Computed values

r2SCAN+rVV10 run on Sr3OI4 (space group P-1) finished: crystallographic density D_x = 4.73 g/cm3, crystal binding energy relative to isolated atoms = 4.03 eV per atom